Simulation summary

- polar Pca2₁ HfO2 with cation-site Y and anion-site F fractions of 6.25% and 3.12% respectively, stress-free, one quasi-random Hf30Y2O62F2 cell, single domain, axis 1 the long one and 3 along the polarization as counted from fluorite: r2SCAN (remark: not checked against measurements) 33 component of the piezoelectric stress tensor e -1.25 C m⁻², 31 component of the piezoelectric stress tensor e -1.77 C m⁻², 32 component of the piezoelectric stress tensor e -1.42 C m⁻², 15 component of the piezoelectric stress tensor e -0.30 C m⁻², 24 component of the piezoelectric stress tensor e 0.60 C m⁻²
- free-standing (001) slab of tetragonal (P42/nmc) HfO2 with 6 cation layers, indexed on a 3.6 × 3.6 × 5.2 Å cell, bare: HSE06 on r2SCAN+rVV10 geometries (remark: not checked against measurements) surface energy γ (mean of both faces) 1.33 J/m^2, relative energy with the bulk monoclinic (P21/c) phase set to zero 506.2 meV per cation, relative energy of the parent bulk polymorph, referenced to bulk monoclinic P21/c 154.7 meV per cation, absolute difference in E_vac between the top and bottom surfaces 0.00 eV
- amorphous InGaZnO4 (cooled at 3 K/ps), O atom (bonded to 1 In, 2 Ga and 1 Zn; 3.11 Å from the defect) at an O vacancy (charge 0; the missing O was bonded to 2 In and 1 Ga; nearest metals Ga at 1.5 Å, In at 1.8 Å, In at 2.4 Å, Zn at 3.2 Å and Zn at 3.2 Å): HSE06 on r2SCAN geometries (remark: such values missed their lab check; a learned potential made the glass) ¹⁷O C_Q 1.36 MHz
- amorphous Ga2O3, Ga atom (bonded to 5 O; to 4 O without the defect; 3.09 Å from the defect) at an O vacancy (charge +2; the missing O was bonded to 3 Ga; nearest metals Ga at 1.9 Å, Ga at 2.1 Å, Ga at 2.3 Å, Ga at 3.0 Å and Ga at 3.1 Å): r2SCAN (remark: such values missed their lab check; a learned potential made the glass; includes a lasting rearrangement of the glass; the sign means little, as η is near 1) ⁷¹Ga quadrupole coupling constant (C_Q) 13.1 MHz, quadrupolar asymmetry parameter η_Q 0.98
- aqueous Sn(OH)3-OSn(OH)3 + OH⁻ reaction (Sn–O cleavage, SnO2 cluster model), 4 further explicit waters, etchant at 1 mol/L, hydrolysis: r2SCAN-D4/SMD//B3LYP-D4 (remark: this method missed its lab check; the metal has fewer neighbors than in many solids, so may react far more easily than its film; the metal may hold too few waters; ωB97M-V's barriers on metals are below measured ones; forms with a further bridge, which can be much lower, were left out) Gibbs free energy of activation ΔG‡ at 25 °C for the greatest climb from the reactants or any previously reached minimum 40.5 kJ/mol, per-bond log10 TST rate (rate in s⁻¹) for 1 M etchant at T = 25 °C 5.7
- a Ge vacancy near the interface of pseudomorphic Si0.75Ge0.25 on Si(001), 0.7 Å into the Si0.75Ge0.25 from interface 1, at a site bonded to 4 Si, Fermi level at the VBM of Si0.75Ge0.25, against Ge: HSE06 (remark: one site in one model; a nearby site is lower; a lower state of another sort isn't counted; not checked against measurements) defect formation energy in charge state +2 4.26 eV, defect formation energy in charge state +1 4.08 eV, defect formation energy in charge state 0 3.91 eV
- wurtzite Al0.67Sc0.33N with Ga on 16.7% of the cation sites, (0001) film at -3% biaxial strain, one quasi-random Al24Sc16Ga8N48 cell: LDA (remark: not checked against measurements) open-circuit longitudinal sound velocity along the c axis 8.75 km s⁻¹
- β-ZrF4(100), reaction Zr(HCOO)* + F* + HCOOH(g) → Zr(HCOO)2* + HF(g) at a top Zr atom (originally bonded to 6 F), 1.54 nm² cell: rev-vdW-DF2//r2SCAN+rVV10 (remark: not checked against measurements) energy change on ligand uptake 0.05 eV
- protonolysis reaction Ir(CH2CHCH2)(CO)3(g) + CH3OH(g) → Ir(CH3O)(CO)3(g) + CH3CHCH2(g): transition-state theory with Eckart tunneling on PW6B95-D3(BJ)//ωB97X-D3(BJ) (remark: the same calculation in ωB97M-V missed its lab check on rates) log₁₀ of the second-order rate constant (cm³ molecule⁻¹ s⁻¹) in the infinite-pressure limit at 100 °C -25.9, log₁₀ of the second-order rate constant (cm³ molecule⁻¹ s⁻¹) in the infinite-pressure limit at 200 °C -23.6, log₁₀ of the second-order rate constant (cm³ molecule⁻¹ s⁻¹) in the infinite-pressure limit at 300 °C -22.0, log₁₀ of the second-order rate constant (cm³ molecule⁻¹ s⁻¹) in the infinite-pressure limit at 400 °C -20.9
- Mo(NMe2)4 adsorbed on hydroxylated anatase TiO2(001), with 4.7 terminal OH per nm², coverage 0.78 per nm², intact: rev-vdW-DF2//r2SCAN+rVV10 (remark: not checked against measurements; the gap nearly closes, so it's sensitive to the cell and method; the real surface's reconstruction is left out) E_ad (negative values indicate attraction to the surface) -0.87 eV
- bare TiN(100), reaction RuCp2 → C10H9Ru* + H* (by C-H scission, with the H going to the surface's N; RuCp2 = bis(cyclopentadienyl)ruthenium) at a full inhibitor layer of acetic acid (bound by AcOH → C2H3O2* + ½ H2; 5.6 per nm²), less one molecule per cell,, 1.78 nm² cell: r2SCAN+rVV10 (remark: not checked against measurements) ΔE‡ relative to the separated reactants 0.73 eV, reaction barrier from the adsorbed state 1.85 eV, change in transition-state energy due to the inhibitor (inhibited − uninhibited, most favorable site on each) 0.49 eV, final-state energy with products adsorbed, relative to reactants at infinite separation 0.51 eV
- the gas-phase dissociative electron attachment e⁻ + CH → C⁻ + H: PBE0-D3(BJ)//ωB97X-D3(BJ) (remark: not checked against measurements) thermochemical threshold at 0 K 2.00 eV
- gas-phase protolysis Ir(C2H4)2Cp + HI → Ir(C2H4)2I + CpH: transition-state theory with Eckart tunneling on r2SCAN-D4//ωB97X-D3(BJ) (remark: the same calculation in ωB97M-V missed its lab check on rates) log₁₀ of the second-order rate constant (cm³ molecule⁻¹ s⁻¹) in the infinite-pressure limit at 100 °C -26.6, log₁₀ of the second-order rate constant (cm³ molecule⁻¹ s⁻¹) in the infinite-pressure limit at 200 °C -23.9, log₁₀ of the second-order rate constant (cm³ molecule⁻¹ s⁻¹) in the infinite-pressure limit at 300 °C -22.2, log₁₀ of the second-order rate constant (cm³ molecule⁻¹ s⁻¹) in the infinite-pressure limit at 400 °C -20.9
- freestanding (001)-oriented Hf0.5Zr0.5O2 thin film 4 cation layers thick, cut from the ferroelectric orthorhombic Pca2_1 phase, polar axis c, Hf and Zr in alternate planes, bare, faces named by its polarization as cut: r2SCAN+rVV10 (remark: not checked against measurements; the film left that phase as it relaxed, and what it became depends on the search) effective co-ordination number of cation layer 1, counting inwards from the face with positive bound polarisation charge 4.9, effective co-ordination number of cation layer 2, counting inwards from the face with positive bound polarisation charge 6.1, effective co-ordination number of cation layer 3, counting inwards from the face with positive bound polarisation charge 6.1, effective co-ordination number of cation layer 4, counting inwards from the face with positive bound polarisation charge 4.9
- O vacancy near an interface of the HfO2/SiO2/Si(001) stack, 0.9 Å into the amorphous SiO2 from interface 4, the lower (001) face of Si against SiO2, at a site bonded to 2 Si: HSE06 (remark: one site in one model) net magnetic moment (spin only) in charge state +2 0.00 Bohr magnetons, shortest distance between Si atoms on opposite sides of the vacancy, charge state +2 4.62 Å
- Cu2O(100) with 5.6 bridging OH per nm² (a model of copper's native oxide), pentakis(dimethylamido)tantalum adsorbed, 1.43 nm² cell, gas at 10 Pa: transition-state theory on rev-vdW-DF2//r2SCAN+rVV10 (remark: not checked against measurements) log10 of the equilibrium site occupancy (fraction of sites) by the intact molecule at 250 °C, neglecting reactions -7.4
- rearranged model of NH2- and NH-bearing amorphous Si3N4 with Br replacing NH2 at an areal density of 1.7 nm⁻², reaction NH2(surface) + HBr(g) → Br(surface) + NH3(g), 1.16 nm² cell: r2SCAN+rVV10 (remark: not checked against measurements; its edge-sharing tetrahedra may be unusually reactive; one patch of a glass that a learned potential made) average reaction energy from zero to this coverage -0.45 eV, average reaction energy from 0.9 per nm² to this coverage -0.39 eV
- H-covered Si(001)-2×1, strained by +3.0% in its plane, neutral Sn atom on Si's site, 2.51 nm² cell: r2SCAN+rVV10 (remark: this method missed its lab check) E_seg(9→6), negative = favourable -0.01 eV
- methyl-terminated OSG (SiCOH) with Me/Si = 1.0 (Si22C22O33H66 cell), reaction Si-CH3 + H2O → Si-OH + CH4 of one molecule with one Si-CH3 bond, mean over 3 typical bonds: r2SCAN on r2SCAN+rVV10 geometries (remark: barely checked against measurements; the glass is a bond-switching model; probably about 0.2 eV too low, to judge by coupled cluster on molecules) transition-state energy relative to the gas-phase molecule and pristine glass 1.96 eV, reaction barrier measured from the molecule's most stable state beside the bond 2.12 eV
- BCoW (Pnma), r2SCAN structure, axes b < a < c: r2SCAN + Boltzmann transport with a constant mean free path (remark: not checked against measurements) [ρ(B) − ρ(0)]/ρ(0) (orbital, B ⊥ J, mean of three axes, Bλ = 100 T nm) 2.1 %, [ρ(B) − ρ(0)]/ρ(0) (orbital, B ⊥ J, mean of three axes, Bλ = 1000 T nm) 58 %, orbital Δρ/ρ (B ∥ I, three-axis average, Bℓ = 100 T nm) 0.63 %, orbital Δρ/ρ (B ∥ I, three-axis average, Bℓ = 1000 T nm) 12 %
- the reaction HCHO* → CH2* + O* on Ru(0001) precovered with 1.9 (EtCp) per nm², 1.59 nm² cell: r2SCAN+rVV10//rev-vdW-DF2 (remark: the same calculation in rev-vdW-DF2 missed its lab check on clean surfaces' barriers; any barrier to entering the layer is left out) saddle-point energy with respect to the gaseous reactant -0.56 eV
- polar orthorhombic ZrO2 with Ce substituting for 6.25% of the cations, (111) film at +3% biaxial strain, one quasi-random Zr30Ce2O64 cell, uniform polarization reversal through the tetragonal structure: r2SCAN (remark: not checked against measurements; the tetragonal structure is distorted) ΔE between final and initial polarization states, E_final − E_initial, with dopants kept on their original sites -5.6 meV per formula unit, spontaneous polarization P_s (half the switched charge along c) 34.9 μC/cm2
- NEt3 adsorbed on bare W(110), coverage 0.88 per nm², intact: r2SCAN+rVV10 Bader net charge on the adsorbed molecule or its fragments -0.05 e, work function shift upon adsorption -1.49 eV
- graphite(0001) slab, one impact of a neutral 36 eV Ar atom, incident along the normal, on a line that passes 0.08 Å from C at the top and 1.36 Å from C at the top, slab at 0 K, depths below the host's highest atom, negative above it: r2SCAN molecular dynamics (remark: one trajectory, not a mean) projectile depth at 65.7 fs -0.58 Å, projectile depth at 78.4 fs -1.21 Å, projectile depth at 88 fs -1.84 Å, projectile depth at 97.8 fs -2.49 Å
- wurtzite-type ZnO with Mg substituting 25% of the cations in c-axis-oriented columns, stress-free, Zn36Mg12O48 cell: r2SCAN+rVV10 average Bader charge of Zn 1.28 e, average Bader charge of Mg 1.73 e, average Bader charge of O -1.39 e
- fluorine substituting for oxygen in amorphous indium gallium zinc oxide (In:Ga:Zn = 1:3:2), at an O site originally bonded to Ga at 1.85 Å, In at 2.06 Å, In at 2.12 Å, Zn at 2.47 Å: HSE06 (remark: a learned potential made the glass; not checked against measurements; one site in one model) incorporation energy of ½F2 into the O vacancy (initial charge 0, final charge +1, Fermi energy at the CBM, negative if exothermic) -3.53 eV, incorporation energy of ½F2 into the O vacancy (initial charge +2, final charge +1, Fermi energy at the CBM, negative if exothermic) -4.71 eV
- Si(100)-(2×1):Br with one Br per dimer Si atom, one impact of a neutral 25 eV Ar atom, incident along the normal, on a line that passes 0.53 Å from Si 2.5 Å below the top and 1.39 Å from Si 3.8 Å below the top, slab at 0 K, at the moment of the greatest force on the projectile: RPBE on r2SCAN geometries (remark: not checked against measurements; one trajectory, not a mean) potential energy relative to the slab at rest and the projectile at infinity 13.58 eV
- TiC (Fm-3m), randomly placed N atoms on C sites, 5.8 per 100 lattice sites, or 12% of the C sites: PBEsol typical spacing from one nitrogen atom to the closest other nitrogen atom 3.02 Å, typical separation of N from its nearest C neighbour 3.01 Å, typical separation of N from its nearest Ti neighbour 2.13 Å, typical spacing from one carbon atom to the closest other carbon atom 3.02 Å, typical separation of C from its nearest Ti neighbour 2.13 Å, typical spacing from one titanium atom to the closest other titanium atom 3.03 Å
- product complex (PC) for the ligand exchange SiHCl3(g) + AlI3(g) → SiCl3I(g) + AlHI2(g), singlet: ωB97M-V//ωB97X-D3(BJ) (remark: not checked against measurements) enthalpy relative to the separated reactants at 298 K 90.0 kJ/mol
- gas-phase reaction cyclo[CH(CH2CH3)CH2CH2CH2CH2] → cyclo[CH2CH2CH2CH2CH] + C2H5: ωB97M-V//PBE0-D3(BJ) Δ_rH(298 K) 352.8 kJ/mol
- one Ag atom on free-standing single-layer trigonal-prismatic (1H) MoS2 with one top-face S vacancy, at 6% biaxial tensile strain, where it lands from above: r2SCAN+rVV10 Bader partial charge of silver 0.04 e, Ag magnetic moment (Hirshfeld) 0.05 Bohr magnetons, net spin magnetization 1 Bohr magnetons, shortest silver–molybdenum distance 2.80 Å
- reaction RhCp(CO)2* + O* → RhCp(CO)* + CO2* on Rh(111): harmonic transition-state theory on rev-vdW-DF2 (remark: this method missed its lab check on barriers; a lower path, on which other bonds change too, may exist) log10 of the site-normalized forward rate constant in s⁻¹ at unit coverages, 200 °C -1.0, log10 of the site-normalized forward rate constant in s⁻¹ at unit coverages, 300 °C 1.4, log10 of the site-normalized forward rate constant in s⁻¹ at unit coverages, 400 °C 3.1, log10 of the site-normalized backward rate constant in s⁻¹ at unit coverages, 300 °C 2.7